{"formula": "BaAlO(BO3)", "sg": "P3, No. 143", "xc": "DFT (PBEsol)", "lowest principal piezoelectric d coefficient (E ∥ polar axis) [pC/N]": -6.3, "k²_max (thickness-shear mode) [%]": 27.7, "highest e31,f of a substrate-clamped film [C/m2]": 1.01, "maximum piezoelectric energy-harvesting FOM (e31,f)²/(ε_0ε_r) [GPa]": 7.0}
{"formula": "Ba2BiVO6", "sg": "Cmc21", "xc": "DFT (PBEsol)", "lowest principal piezoelectric d coefficient (E ∥ polar axis) [pC/N]": 1.1, "k²_max (thickness-shear mode) [%]": 3.6, "highest e31,f of a substrate-clamped film [C/m2]": 0.46, "maximum piezoelectric energy-harvesting FOM (e31,f)²/(ε_0ε_r) [GPa]": 1.8}
{"formula": "LiY3SiSe7", "sg": "P63", "xc": "r2SCAN+rVV10", "lowest principal piezoelectric d coefficient (E ∥ polar axis) [pC/N]": -34.8, "k²_max (thickness-shear mode) [%]": 32.3, "highest e31,f of a substrate-clamped film [C/m2]": 2.10, "maximum piezoelectric energy-harvesting FOM (e31,f)²/(ε_0ε_r) [GPa]": 18.2}
{"formula": "BaScO2(OH)", "sg": "Pmc21, No. 26", "xc": "DFT (r2SCAN)", "lowest principal piezoelectric d coefficient (E ∥ polar axis) [pC/N]": -10.0, "k²_max (thickness-shear mode) [%]": 5.6, "highest e31,f of a substrate-clamped film [C/m2]": 1.36, "maximum piezoelectric energy-harvesting FOM (e31,f)²/(ε_0ε_r) [GPa]": 7.4}
{"formula": "PbZrO3", "sg": "R3c, No. 161", "xc": "DFT (PBEsol)", "lowest principal piezoelectric d coefficient (E ∥ polar axis) [pC/N]": 5.4, "k²_max (thickness-shear mode) [%]": 39.7, "highest e31,f of a substrate-clamped film [C/m2]": 4.62, "maximum piezoelectric energy-harvesting FOM (e31,f)²/(ε_0ε_r) [GPa]": 18.4}
{"formula": "ZrTiO4", "sg": "Pca21, No. 29", "xc": "DFT (LDA)", "lowest principal piezoelectric d coefficient (E ∥ polar axis) [pC/N]": -1.7, "k²_max (thickness-shear mode) [%]": 1.3, "highest e31,f of a substrate-clamped film [C/m2]": 0.92, "maximum piezoelectric energy-harvesting FOM (e31,f)²/(ε_0ε_r) [GPa]": 2.1}
{"formula": "InGaN2", "sg": "Pna21, No. 33", "xc": "DFT (LDA)", "lowest principal piezoelectric d coefficient (E ∥ polar axis) [pC/N]": -2.9, "k²_max (thickness-shear mode) [%]": 4.7, "highest e31,f of a substrate-clamped film [C/m2]": 0.97, "maximum piezoelectric energy-harvesting FOM (e31,f)²/(ε_0ε_r) [GPa]": 8.0}
{"formula": "CsNbMoO6", "sg": "P41, No. 76", "xc": "DFT (r2SCAN)", "lowest principal piezoelectric d coefficient (E ∥ polar axis) [pC/N]": -3.1, "k²_max (thickness-shear mode) [%]": 6.3, "highest e31,f of a substrate-clamped film [C/m2]": 0.93, "maximum piezoelectric energy-harvesting FOM (e31,f)²/(ε_0ε_r) [GPa]": 2.0}
{"formula": "TbScNb2O8", "sg": "C2, No. 5", "xc": "DFT (PBEsol)", "lowest principal piezoelectric d coefficient (E ∥ polar axis) [pC/N]": -2.3, "k²_max (thickness-shear mode) [%]": 4.7, "highest e31,f of a substrate-clamped film [C/m2]": 1.15, "maximum piezoelectric energy-harvesting FOM (e31,f)²/(ε_0ε_r) [GPa]": 6.1}
{"formula": "LuBiMoO6", "sg": "Pca21, No. 29", "xc": "DFT (r2SCAN)", "lowest principal piezoelectric d coefficient (E ∥ polar axis) [pC/N]": 2.2, "k²_max (thickness-shear mode) [%]": 15.3, "highest e31,f of a substrate-clamped film [C/m2]": 0.88, "maximum piezoelectric energy-harvesting FOM (e31,f)²/(ε_0ε_r) [GPa]": 3.5}
{"formula": "RbVB2O6", "sg": "Pna21, No. 33", "xc": "DFT (r2SCAN)", "lowest principal piezoelectric d coefficient (E ∥ polar axis) [pC/N]": -4.1, "largest shear piezoelectric strain constant [pC/N]": 10.1, "k²_max (thickness-shear mode) [%]": 3.5}
{"formula": "Cs2W3O9(TeO3)", "sg": "P63, No. 173", "xc": "DFT (r2SCAN)", "lowest principal piezoelectric d coefficient (E ∥ polar axis) [pC/N]": -4.1, "k²_max (thickness-shear mode) [%]": 8.9, "highest e31,f of a substrate-clamped film [C/m2]": 0.76, "maximum piezoelectric energy-harvesting FOM (e31,f)²/(ε_0ε_r) [GPa]": 5.4}
{"formula": "LiY3SiSe6S", "sg": "P63, No. 173", "xc": "r2SCAN+rVV10", "lowest principal piezoelectric d coefficient (E ∥ polar axis) [pC/N]": -44.5, "k²_max (thickness-shear mode) [%]": 33.6, "highest e31,f of a substrate-clamped film [C/m2]": 2.31, "maximum piezoelectric energy-harvesting FOM (e31,f)²/(ε_0ε_r) [GPa]": 22.1}
{"formula": "RbNa2TbCl6", "sg": "R3, No. 146", "xc": "DFT (PBEsol)", "lowest principal piezoelectric d coefficient (E ∥ polar axis) [pC/N]": -3.4, "k²_max (thickness-shear mode) [%]": 2.8, "highest e31,f of a substrate-clamped film [C/m2]": 0.11, "maximum piezoelectric energy-harvesting FOM (e31,f)²/(ε_0ε_r) [GPa]": 0.2}
{"formula": "Rb3TeO3F3", "sg": "R3, No. 146", "xc": "DFT (r2SCAN)", "lowest principal piezoelectric d coefficient (E ∥ polar axis) [pC/N]": -4.6, "largest shear piezoelectric strain constant [pC/N]": 20.0, "k²_max (thickness-shear mode) [%]": 5.8}
{"formula": "Ba3WO5Cl2", "sg": "Imm2, No. 44", "xc": "DFT (r2SCAN)", "lowest principal piezoelectric d coefficient (E ∥ polar axis) [pC/N]": -20.9, "k²_max (thickness-shear mode) [%]": 15.4, "highest e31,f of a substrate-clamped film [C/m2]": 0.86, "maximum piezoelectric energy-harvesting FOM (e31,f)²/(ε_0ε_r) [GPa]": 5.3}